Calculations on tetragonal AlPt3Sr2Si4 in P-4m2 with r²SCAN yield a density of states at the Fermi level with spin-orbit coupling of 0.35 per eV per atom.
With r²SCAN, we obtain for tetragonal Mg4Ca3Ba in P4/mmm a real dielectric function ε1(633 nm) of -5.7 and an optical dielectric constant (imaginary part, 633 nm) of 11.
With r²SCAN, we obtain for orthorhombic AlCa2Si2 in Immm a 450 nm reflectance of 47 %, a 550 nm reflectance of 48 %, a 633 nm reflectance of 48 % and a 650 nm reflectance of 47 %.
Calculations on cubic ZnRbFr2F6 in Fm-3m with r²SCAN yield a L* (CIELAB colour) of 38, a color coordinate a* of -9, a yellowness (b*) of -18 and a CIELAB chroma C* of 20.